Ir₃PtRh₄ (R3̄m, no. 166) was studied in PBEsol+DMFT, where its largest long-lived d-shell local moment in the paramagnetic state equals 0.126 μ_B, its largest instantaneous d-electron local moment equals 1.313 μ_B and its quasiparticle mass enhancement 1/Z equals 1.117.
gamma-TiAl (under +2.4% shear between [001] and [110]) was studied in PET-OMAD-S (machine-learned potential) (remark: without LO-TO splitting), where its ω_max(Γ) equals 312 1/cm.